Compound; Symmetry; System; Method; Remark; Result
HfAgNiCu; Pmmm; -; HSE06 hybrid DFT; -; "density of states within about 0.2 eV of the Fermi level 0.419 states/eV per atom; mean Fermi velocity 6.100 10⁵ m/s"
RhV6Si; Pm-3; -; DFT (PBEsol); -; "Poisson's ratio (Hill average) 0.295; longitudinal speed of sound in a polycrystal 7.173 km/s; transverse speed of sound in a polycrystal 3.865 km/s; elastic Debye temperature 548.2 K"
NbV4C4; I4/m; -; HSE06 hybrid DFT; -; volume 10 Å³/atom
CdMgS2; P4/mmm; -; WC; -; lowest optical phonon at the zone centre (negative if imaginary) 72.89 cm⁻¹
Sr2Ga3Ge; Pmm2; on the lattice of Sr2Al3Ge; DFT (PBEsol); -; "density of states within about 0.2 eV of the Fermi level 0.349 states/eV per atom; Drude plasma energy (mean over directions) 3.249 eV; resistivity times mean free path, ρλ (mean over directions) 26.60 10⁻¹⁶ Ω m²"
AlNiCoNb; F-43m; ε_[111] = -1%, uniaxial; optB88-vdW; -; net moment 0.2 μB/atom
NbLi3Se2Te2; Cmm2; -; GAM; -; volume 35 Å³/atom
InGaYLa; F-43m; -; HSE12; -; "density of states within about 0.2 eV of the Fermi level 0.338 states/eV per atom; mean Fermi velocity 6.721 10⁵ m/s"
CdBaSe2O6; R-3; -; r2SCAN+D3(BJ); -; energy of formation -1.6 eV/atom
NiCo3Rh2Ti2; Fmmm; ε_[001] = +2.4%, uniaxial; HSE06 hybrid DFT; without LO-TO splitting; top optical phonon 301 cm-1
InSbGeTe4; R3m; -; rVV10; -; energy of formation -0.2 eV/atom
Ga7Ag; Fm-3m; -; HSE12; -; volume 18 Å³/atom